First-principles data

compound	symmetry	case	functional	remark	result
orthorhombic Ni2Si	Pmmn	-	TM	-	N(E) within ~0.2 eV of E_F 0.407 states/eV per atom
Pt6SiGe3	C2/m	+1.6% uniaxial strain along [100]	PBEsol	-	N(E) within ~0.2 eV of E_F 0.375 states/eV per atom; strain-induced change in total energy 1.752 meV per atom; uniaxial normal stress (compression negative) 2.152 GPa
monoclinic CaCu2Sn2	C2/m	-	HSE06	-	N(E) within ~0.2 eV of E_F 0.280 states/eV per atom
tetragonal TiRhPtAl	I-4m2	lattice fixed to that of TiCoPtAl	PBEsol	doubtful: the average over energy may be far from the value at the Fermi level itself, and can even change the other way	N(E) within ~0.2 eV of E_F 0.453 states/eV per atom
tetragonal HfPt2Si2	I4/mmm	-	optB88-vdW	-	N(E) within ~0.2 eV of E_F 0.504 states/eV per atom
ScZrRh2	Fm-3m	-	rev-vdW-DF2	-	N(E) within ~0.2 eV of E_F 0.797 states/eV per atom; Fermi-surface average of v_F 4.229 10⁵ m/s
bcc K	-	(001) plane strained biaxially by +2%, remaining dimensions unchanged	HSE06	-	N(E) within ~0.2 eV of E_F 0.668 states/eV per atom; Fermi-surface average of v_F 9.573 10⁵ m/s
Ti4Al3	P6/mmm	-	WC	-	N(E) within ~0.2 eV of E_F 0.593 states/eV per atom
monoclinic Os2O5	C2/m	-	PBEsol	-	N(E) within ~0.2 eV of E_F 0.354 states/eV per atom
orthorhombic NbW3	Immm	at a pressure of 6 GPa	LDA	-	N(E) within ~0.2 eV of E_F 0.396 states/eV per atom; Fermi-surface average of v_F 7.883 10⁵ m/s
trigonal BAl3P3Sb	P3m1	-	TASK	-	N(E) within ~0.2 eV of E_F 0.108 states/eV per atom
Zr4AgGa	I422	-2.4% uniaxial strain along [100]	mBEEF	-	N(E) within ~0.2 eV of E_F 1.165 states/eV per atom
Y3InN	Pm-3m	-	HSE06	-	N(E) within ~0.2 eV of E_F 0.352 states/eV per atom; isotropic shear modulus μ (Hill approximation) 71.63 GPa; modulus of elasticity (Hill average) 170.7 GPa; elastic stiffness constant C11 186.7 GPa; elastic stiffness constant C12 45.17 GPa; elastic stiffness constant C44 72.23 GPa
Hf2BSe MAX phase	-	-	r²SCAN	-	N(E) within ~0.2 eV of E_F 0.376 states/eV per atom
PtPd	P63/mmc	on the lattice of PtAu	r²SCAN	-	N(E) within ~0.2 eV of E_F 1.962 states/eV per atom; Fermi-surface average of v_F 2.858 10⁵ m/s; direction-averaged Drude plasma frequency 6.075 eV; basal-plane Drude plasma energy ħω_p 6.854 eV; Drude plasma frequency for light polarized along c 4.096 eV; ρ_0λ averaged over transport directions 5.181 10⁻¹⁶ Ω m²
tetragonal W2IrNi	P4/mmm	-	WC	-	N(E) within ~0.2 eV of E_F 0.592 states/eV per atom; Fermi-surface average of v_F 4.525 10⁵ m/s
triclinic CuAl7	P-1	lattice fixed to that of AgAl7	LDA	-	N(E) within ~0.2 eV of E_F 0.359 states/eV per atom
LaCo2Si2	I4/mmm	on the lattice of LaOs2Si2	r²SCAN	-	N(E) within ~0.2 eV of E_F 0.650 states/eV per atom; spin polarisation near the Fermi level 20.20 %; largest single-site spin moment (m_max) 0.940 μB; direction-averaged Drude plasma frequency 4.125 eV; basal-plane Drude plasma energy ħω_p 4.018 eV; Drude plasma frequency for light polarized along c 4.331 eV
tetragonal BaCu2InSn	I-4m2	-	HSE06	-	N(E) within ~0.2 eV of E_F 0.476 states/eV per atom
A15 Nb3Rh	-	-	HSE06	-	N(E) within ~0.2 eV of E_F 0.387 states/eV per atom
tetragonal BaVNiAs2	I-4m2	-	PBEsol+SOC	-	N(E) within ~0.2 eV of E_F 0.498 states/eV per atom; largest single-site spin moment (m_max) 1.159 μB; max. abs. orbital moment on a single atom 0.013 μB
Nb3TiRh2	P4mm	on the lattice of Hf3TiRh2	optB88-vdW	-	N(E) within ~0.2 eV of E_F 1.379 states/eV per atom
trigonal ordered Ba0.5Sr0.5PdP	P-3m1	-	LDA	-	N(E) within ~0.2 eV of E_F 0.637 states/eV per atom
tetragonal HfAsP	P4/nmm	-	OFR2	-	N(E) within ~0.2 eV of E_F 0.342 states/eV per atom
LaYIr4	F-43m	-	r²SCAN	doubtful: the average over energy may be far from the value at the Fermi level itself, and can even change the other way	N(E) within ~0.2 eV of E_F 0.577 states/eV per atom
In3TePS	P3m1	-	r²SCAN	doubtful	N(E) within ~0.2 eV of E_F 0.277 states/eV per atom
hexagonal Cu5Si	P-62m	-	HISS+SOC	-	N(E) within ~0.2 eV of E_F 0.219 states/eV per atom
tetragonal Hf2PtH2	I4/mmm	-	r²SCAN	-	N(E) within ~0.2 eV of E_F 0.613 states/eV per atom; direction-averaged Drude plasma frequency 5.403 eV; basal-plane Drude plasma energy ħω_p 5.690 eV; Drude plasma frequency for light polarized along c 4.778 eV; ρ_0λ averaged over transport directions 8.200 10⁻¹⁶ Ω m²; ρ_0λ within the basal plane 7.714 10⁻¹⁶ Ω m²
triclinic W8NbMo	P-1	(001)-plane biaxial strain: -1.5%	AM05	doubtful	N(E) within ~0.2 eV of E_F 0.461 states/eV per atom
trigonal Si3C	P3m1	at a pressure of 10 GPa	HSE06	-	N(E) within ~0.2 eV of E_F 0.181 states/eV per atom; Fermi-surface average of v_F 5.937 10⁵ m/s
tetragonal AuCuGa4	P4/mmm	-	rev-vdW-DF2	-	N(E) within ~0.2 eV of E_F 0.297 states/eV per atom
Ni5Al3	Cmmm	+1% biaxial strain in the (100) plane	LDA	-	N(E) within ~0.2 eV of E_F 0.492 states/eV per atom; strain-induced change in total energy 1.357 meV per atom; mean biaxial stress (tension positive) 1.528 GPa